Q: What does r2SCAN+rVV10 give for Hf0.5Zr0.5O2:Gd,F (P21/c monoclinic) with 12.5% cation-site Gd and 6.25% anion-site F (stress-free, Hf14Zr14Gd4O60F4 SQS supercell, one configuration)?
A: The mean Born effective charge of Gd is 3.97 e, the mean Born effective charge of Hf is 5.13 e, the mean Born effective charge of Zr is 5.18 e, the mean Born effective charge of O is -2.57 e and the mean Born effective charge of F is -1.53 e.